First-principles data

TiN in Fm-3m, #225, suspended (100)-oriented film, 0.42 nm in thickness,, 2-layer slab
functional: r2SCAN
remark: this method missed its lab check on elements' work functions
workfunction ϕ: 2.47 eV

bare (0001) face of ruthenium, inhibitor layer of 1,2-ethanedithiol (bound by ethanedithiol → C2H5S2* + ½ H2), lateral cell area 1.57 nm², 0.6 molecules per square nanometre
functional: r2SCAN+rVV10
vacuum level relative to the Fermi level, E_vac − EF: 4.16 eV

initially bare Cu(110), after adsorbing 2.8 I per nm², 0.72 nm² cell
functional: RPBE//r2SCAN+rVV10
remark: r2SCAN+rVV10 missed its lab check on level shifts
electronic work function: 4.25 eV
modification-induced work function change, ΔΦ: -0.05 eV

CoSi in P2_13, #198, free-standing [100] nanowire (d = 0.65 nm), 14-atom Co7Si7 repeat unit
functional: r2SCAN
remark: this method missed its lab check on elements' work functions; partly reconstructed from the ideal cut; magnetic here, unlike the bulk, perhaps spuriously
workfunction ϕ: 4.66 eV

RuAl in Pm-3m, #221, free-standing [111] nanowire (d = 1.33 nm), 54-atom Al27Ru27 repeat unit
functional: RPBE on rescaled r2SCAN geometries
remark: this method missed its lab check on elements' work functions
workfunction ϕ: 4.47 eV

NiAl in Pm-3m, #221, suspended (100)-oriented film, 1.29 nm in thickness,, 9-atomic-layer slab, Al termination on both surfaces, ordered O overlayer adsorbed on the upper one at a coverage of 6.1 atoms/nm²
functional: r2SCAN
remark: this method missed its lab check on elements' work functions
(Φ_top + Φ_bottom)/2: 4.69 eV

an adlayer of atomic I on Si-terminated HfSi(210) (axes b < c < a), 1.07 nm² cell
functional: rev-vdW-DF2
surface work function at 3.7 adsorbates/nm²: 4.77 eV
average net Bader charge on each adsorbate at 3.7 nm^-2: -0.49 e
surface work function at 4.7 adsorbates/nm²: 5.13 eV
average net Bader charge on each adsorbate at 4.7 nm^-2: -0.46 e
surface work function at 5.6 adsorbates/nm²: 5.20 eV
average net Bader charge on each adsorbate at 5.6 nm^-2: -0.44 e

Al3Sc in Pm-3m, free-standing 0.71 nm thick (111) film, 3 atomic layers, with 3.5 F atoms/nm² adsorbed in an ordered layer on the top face
functional: r2SCAN
remark: this method missed its lab check on elements' work functions
(Φ_top + Φ_bottom)/2: 4.29 eV

NH2/Ir(211), surface cell area 1.09 nm²
functional: rev-vdW-DF2
surface work function at 12.8 adsorbates/nm²: 2.84 eV
average net Bader charge on each adsorbate at 12.8 nm^-2: -0.30 e

Mo in Im-3m, #229, suspended (111)-oriented film, 0.73 nm in thickness,, 8 layers of atoms, upper face decorated with ordered fluorine adatoms at an areal density of 5.8 nm⁻²
functional: RPBE on rescaled r2SCAN geometries
remark: this method missed its lab check on elements' work functions
(Φ_top + Φ_bottom)/2: 4.18 eV

adsorbed layer of N atoms on Ni/Si-terminated NiSi(111), surface cell area 1.16 nm²
functional: rev-vdW-DF2
remark: the surface itself rearranges; lies above a mixture of thinner and denser layers in rev-vdW-DF2
surface work function at 8.6 adsorbates/nm²: 5.05 eV
average net Bader charge on each adsorbate at 8.6 nm^-2: -2.06 e
surface work function at 12.1 adsorbates/nm²: 5.22 eV
average net Bader charge on each adsorbate at 12.1 nm^-2: -2.07 e

initially clean Al(111) after adsorption of 4.8 O atoms per nm², 0.83 nm² surface cell
functional: r2SCAN+rVV10
remark: this method missed its lab check on level shifts
electronic work function: 4.17 eV
modification-induced work function change, ΔΦ: -0.02 eV

CH3CH(CH3)O adlayer on the Si-terminated C49-TiSi2(021) surface (a < c < b), surface cell area 1.36 nm²
functional: rev-vdW-DF2
surface work function at 0.7 adsorbates/nm²: 4.38 eV
average net Bader charge on each adsorbate at 0.7 nm^-2: -0.81 e
surface work function at 1.5 adsorbates/nm²: 3.91 eV
average net Bader charge on each adsorbate at 1.5 nm^-2: -0.82 e
surface work function at 2.2 adsorbates/nm²: 3.58 eV
average net Bader charge on each adsorbate at 2.2 nm^-2: -0.83 e

C/RuSi(110) with mixed Ru/Si termination (CsCl-type), surface cell area 0.97 nm²
functional: rev-vdW-DF2
remark: the surface itself rearranges
surface work function at 5.1 adsorbates/nm²: 4.93 eV
average net Bader charge on each adsorbate at 5.1 nm^-2: -1.78 e
surface work function at 13.4 adsorbates/nm²: 4.94 eV
average net Bader charge on each adsorbate at 13.4 nm^-2: -1.67 e

Cr adatom on porous free-standing graphene lacking one six-atom ring, the 6 dangling-bond edge atoms each capped by one F, adsorption configuration, supercell of 72 atoms excluding the adatom
functional: r2SCAN+rVV10
work function of the face carrying the atom: 3.62 eV

nickel (111) substrate carrying an adsorbed layer of atomic carbon, surface cell area 0.85 nm²
functional: rev-vdW-DF2
remark: the surface itself rearranges; lies above a mixture of thinner and denser layers in rev-vdW-DF2
surface work function at 7.1 adsorbates/nm²: 5.44 eV
average net Bader charge on each adsorbate at 7.1 nm^-2: -0.72 e